Simulation summary

Calculations on a slab model of the orthorhombic Pca21 HfO2 (100) surface (free-standing, 2 cation layers) (bare slab, in-plane cell relaxed, areas taken before relaxation, polar axis [001]) with HSE06 on r2SCAN+rVV10 geometries (remark: not checked against measurements; the film left that phase as it relaxed, and what it became depends on the search) yield a surface excess energy per unit area relative to the parent crystal, averaged over both sides of 0.701 J/m², an energy with respect to the bulk monoclinic (P21/c) phase of 625.4 meV per cation and an abs. face-to-face vacuum-level offset of 0.00 eV.
Calculations on a slab model of the orthorhombic Pca21 ZrO2 (111) surface (free-standing, 3 cation layers) (polar c axis, bare surfaces) with LDA on r2SCAN+rVV10 geometries (remark: not checked against measurements; includes the effect of the field from its faces' net charge) yield a surface excess energy per unit area relative to the parent crystal, averaged over both sides of 1.461 J/m² and an energy with respect to the bulk monoclinic (P21/c) phase of 735.6 meV per cation.
With PBEsol on r2SCAN+rVV10 geometries, we obtain for a free-standing Hf0.5Zr0.5O2 slab (parent phase: tetragonal P42/nmc, orientation: (001), cation layers: 6) (Miller indices referred to a 3.6 × 3.6 × 5.2 Å cell, alternating Hf and Zr planes, 4 H2O adsorbed per 26 Å² cell on each surface) (remark: not checked against measurements; the film left that phase as it relaxed, and what it became depends on the search) a slab energy in excess of the bulk crystal and free H2O at 0 K, divided by the total area of both surfaces of -1.290 J/m² and an energy with respect to the bulk monoclinic (P21/c) phase and isolated H2O at 0 K of -237.3 meV per cation.